Calculated properties

## ferroelectric o-phase (Pca21) Hf0.5Zr0.5O2 (001) layer between two grounded Ta-terminated TaC (111) contacts, thickness: 8 cation planes, alloy: ordered, electrodes: TaC (B1) strained to the film, model: abrupt single-domain, P reference: cubic fluorite
RPBE on r2SCAN+rVV10 geometries results
remark: not checked against measurements
through-thickness electric field in the film (positive along P, negative against it): 4.2 MV/cm

## ferroelectric o-phase (Pca21) Hf0.5Zr0.5O2 (001) layer between two grounded Ta-terminated TaN (111) contacts, thickness 8 cation planes, ordered alloy, NaCl-type TaN strained to the film, abrupt single-domain model, cubic fluorite as the polarization reference, top interface with 1/2 additional H per outermost cation, polarization up (toward the top)
PBEsol on r2SCAN+rVV10 geometries results
remark: not checked against measurements; an electrode reconstructed
through-thickness electric field in the film (positive along P, negative against it): 0.1 MV/cm

## a shorted capacitor of polar (Pca21) Hf0.5Zr0.5O2 (001) between W(110) electrodes, 8 cation planes thick, ordered alloy, bcc W strained to fit the film, abrupt single-domain model, polarization counted from cubic fluorite, with Al in place of all the outermost cations and 1/2 O removed for each outermost cation at its top interface, polarized toward the top interface
TASK on r2SCAN+rVV10 geometries results
remark: not checked against measurements
through-thickness electric field in the film (positive along P, negative against it): 0.3 MV/cm

## wurtzite ZnO(0001) capacitor with short-circuited W(110) electrodes, 8-cation-layer film, bcc W coherently strained to the film, monodomain
PBEsol on r2SCAN+rVV10 geometries results
remark: not checked against measurements; an interface reacted; sensitive to the k-mesh; a band edge is near the Fermi level in r2SCAN+rVV10, so carriers may spill into the film
through-thickness electric field in the film (positive along P, negative against it): 0.9 MV/cm

## wurtzite Al0.86B0.14N(0001) capacitor with short-circuited Al(111) electrodes, monodomain ferroelectric 8 cation layers thick, fcc Al strained to be commensurate with it, less abundant cation ordered into zigzag chains, sharp interfaces
RPBE on r2SCAN+rVV10 geometries results
remark: not checked against measurements; the electrode is strained by up to 5.2%; an electrode reconstructed
through-thickness electric field in the film (positive along P, negative against it): 0.2 MV/cm

## shorted capacitor of tetragonal (P4mm) PbTiO3 (001) between Ru(0001) electrodes, 11 cation planes thick, ending in TiO2, hcp Ru strained to fit the film, abrupt single-domain model
PBEsol on r2SCAN+rVV10 geometries results
remark: not checked against measurements; a band edge is near the Fermi level in r2SCAN+rVV10, so carriers may spill into the film
through-thickness electric field in the film (positive along P, negative against it): -0.6 MV/cm

## short-circuited SrNbO3/KNbO3/SrNbO3 (001) capacitor with a tetragonal P4mm film and NbO2-terminated electrodes, 17 cation planes thick, ending in KO, cubic perovskite SrNbO3 strained to fit the film, started as one domain, polarity named as it started
RPBE on r2SCAN+rVV10 geometries results
remark: not checked against measurements; the film split into two opposed domains, so its polarization and field are only means; sensitive to the k-mesh; carriers spilled into the film in r2SCAN+rVV10, so barriers and fields reflect a pinned band edge, not the interface; rough, as the potential in the film isn't linear
through-thickness electric field in the film (positive along P, negative against it): 0.0 MV/cm

## short-circuited W(110)/Pca2_1-HfO2(001)/W(110) heterostructure, 8 cation planes thick, bcc W strained to fit the film, abrupt single-domain model, polarization counted from cubic fluorite, with 1/2 O removed and 1/2 N added for each outermost cation at its top interface, polarized away from the top interface
TASK on r2SCAN+rVV10 geometries results
remark: not checked against measurements
through-thickness electric field in the film (positive along P, negative against it): 3.3 MV/cm

## a shorted capacitor of polar (Pca21) Hf0.5Zr0.5O2 (001) between Si-ended CoSi2(001) electrodes, 8 cation planes thick, ordered alloy, fluorite-type CoSi2 strained to fit the film, abrupt single-domain model, polarization counted from cubic fluorite, with 1/2 H added for each outermost cation at its top interface, polarized toward the top interface
LDA on r2SCAN+rVV10 geometries results
remark: not checked against measurements; the electrode is strained by up to 5.1%
through-thickness electric field in the film (positive along P, negative against it): -2.0 MV/cm

## short-circuited Ru(0001)/wurtzite Al0.86B0.14N(0001)/Ru(0001) capacitor, film thickness 8 cation layers, ordered zigzag chains of the minor cation, hcp Ru constrained to the film's in-plane lattice, one domain
r2SCAN+rVV10 results
remark: not checked against measurements; an interface reacted
through-thickness electric field in the film (positive along P, negative against it): 3.8 MV/cm

## short-circuited Mo(110)/Pca2_1-Hf0.5Zr0.5O2(001)/Mo(110) heterostructure, 8 cation planes thick, ordered alloy, bcc Mo strained to fit the film, abrupt single-domain model, polarization relative to cubic fluorite, Ti replacing the metal in the top electrode's first plane, P pointing away from the top interface
RPBE on r2SCAN+rVV10 geometries results
remark: not checked against measurements
through-thickness electric field in the film (positive along P, negative against it): 3.0 MV/cm

## short-circuited SrRuO3/PbTiO3/SrRuO3 (001) capacitor with a tetragonal P4mm film and SrO-terminated electrodes, 17 cation planes thick, ending in TiO2, cubic perovskite SrRuO3 strained to fit the film, abrupt single-domain model, with Nb in place of all the outermost cations at its top interface, polarized away from the top interface, reached by spontaneous reversal from the opposite polarity
PBEsol on r2SCAN+rVV10 geometries results
remark: not checked against measurements; sensitive to the k-mesh; carriers spilled into the film in r2SCAN+rVV10, so barriers and fields reflect a pinned band edge, not the interface
through-thickness electric field in the film (positive along P, negative against it): -1.7 MV/cm

## short-circuited Ru(0001)/Pca2_1-ZrO2(111)/Ru(0001) heterostructure, 6 cation planes thick, hcp Ru strained to fit the film, abrupt single-domain model, polarization counted from cubic fluorite, with 1/2 O removed and 1/2 N added for each outermost cation at its top interface, polarized away from the top interface
PBEsol on r2SCAN+rVV10 geometries results
remark: not checked against measurements
through-thickness electric field in the film (positive along P, negative against it): 1.8 MV/cm

## a shorted capacitor of wurtzite Al0.67Sc0.33N (0001) between Mo(110) electrodes, 8 cation planes thick, ordered alloy with zigzag chains of the rarer cation, bcc Mo strained to fit the film, abrupt single-domain model, with W in place of the metal of the electrode's first plane at its top interface, polarized toward the top interface
r2SCAN+rVV10 results
remark: not checked against measurements
through-thickness electric field in the film (positive along P, negative against it): 2.4 MV/cm

## (100)-oriented t-HfO2 (P42/nmc) between two rhodium (110) electrodes shorted together, 8 cation planes, film clamped to the polar phase's lattice, pseudocubic indices, fourfold axis in-plane along the polar phase's long axis, fcc Rh strained to the film, abrupt single-domain model
RPBE on r2SCAN+rVV10 geometries results
remark: not checked against measurements
magnitude of the normal component of the electric field within the film: 0.9 MV/cm

## ferroelectric orthorhombic (Pca2_1) HfO2(001) sandwiched between short-circuited Si-terminated CoSi2(001) electrodes, idealized single-domain stack with sharp interfaces, film of 8 cation planes, its in-plane lattice imposed on CoSi2 (CaF2 prototype), polarization taken as the change from cubic fluorite
PBEsol on r2SCAN+rVV10 geometries results
remark: not checked against measurements; the electrode is strained by up to 5.6%
through-thickness electric field in the film (positive along P, negative against it): 0.0 MV/cm

## shorted capacitor of tetragonal (P4mm) BaTiO3 (001) on SrO-ended SrRuO3(001) and under Ag(001), 17 cation planes terminated by TiO2, cubic perovskite SrRuO3 and fcc Ag electrodes strained to the film, abrupt, single domain, P pointing away from the top electrode after spontaneous back-switching from the opposite direction
LDA on r2SCAN+rVV10 geometries results
remark: not checked against measurements; sensitive to spin; carriers spilled into the film in r2SCAN+rVV10, so barriers and fields reflect a pinned band edge, not the interface
through-thickness electric field in the film (positive along P, negative against it): 0.2 MV/cm

## ferroelectric o-phase (Pca21) Hf0.5Zr0.5O2 (001) layer between two grounded Ti-terminated TiN (111) contacts, thickness: 10 cation planes, alloy: ordered, electrodes: TiN (B1) strained to the film, model: abrupt single-domain, P reference: cubic fluorite
LDA on r2SCAN+rVV10 geometries results
remark: not checked against measurements; the film became distorted at an interface
through-thickness electric field in the film (positive along P, negative against it): -1.7 MV/cm

## ferroelectric orthorhombic (Pca2_1) Hf0.5Zr0.5O2(111) sandwiched between short-circuited Ir(111) electrodes, 6 cation planes thick, ordered alloy, fcc Ir strained to fit the film, abrupt single-domain model, polarization counted from cubic fluorite, with 1/2 O added and 1/2 H added for each outermost cation at its top interface, polarized toward the top interface
PBEsol on r2SCAN+rVV10 geometries results
remark: not checked against measurements
through-thickness electric field in the film (positive along P, negative against it): 4.2 MV/cm

## ferroelectric o-phase (Pca21) ZrO2 (001) layer between two grounded N-terminated MoN (0001) contacts, 8-cation-layer monodomain film, abrupt interfaces, NiAs-type MoN electrodes strained to match, cubic fluorite as the polarization reference
LDA on r2SCAN+rVV10 geometries results
remark: not checked against measurements; the electrode is strained by up to 7.6%; an electrode reconstructed
through-thickness electric field in the film (positive along P, negative against it): 9.4 MV/cm

## (100)-oriented t-Hf0.5Zr0.5O2 (P42/nmc) between two nickel (001) electrodes shorted together, 8 cation planes thick, ordered alloy, clamped to the polar phase's lattice, pseudocubic indices, fourfold axis in the plane along the polar phase's long axis, fcc Ni strained to fit the film, abrupt single-domain model
LDA on r2SCAN+rVV10 geometries results
remark: not checked against measurements
magnitude of the normal component of the electric field within the film: 0.0 MV/cm

## wurtzite Ga0.67Sc0.33N(0001) capacitor with short-circuited Au(111) electrodes, monodomain ferroelectric 8 cation layers thick, fcc Au strained to be commensurate with it, less abundant cation ordered into zigzag chains, sharp interfaces
RPBE on r2SCAN+rVV10 geometries results
remark: not checked against measurements
through-thickness electric field in the film (positive along P, negative against it): -2.9 MV/cm

## FE PbZr0.5Ti0.5O3 (tetragonal, P4mm, (001) orientation) between the O-terminated (101) faces of two IrO2 electrodes shorted together, 11 cation planes thick, ending in PbO, ordered alloy, rutile IrO2 strained to fit the film, single domain
PBEsol on r2SCAN+rVV10 geometries results
remark: not checked against measurements; the electrode is strained by up to 5.9%; an interface reacted
through-thickness electric field in the film (positive along P, negative against it): -2.0 MV/cm

## wurtzite Al0.67Sc0.33N(0001) capacitor with short-circuited Pt(111) electrodes, 8 cation planes thick, ordered alloy with zigzag chains of the rarer cation, fcc Pt strained to fit the film, single domain, with 1/3 O added for each outermost cation at its top interface, polarized toward the top interface
r2SCAN+rVV10 results
remark: not checked against measurements; an interface reacted
through-thickness electric field in the film (positive along P, negative against it): -4.2 MV/cm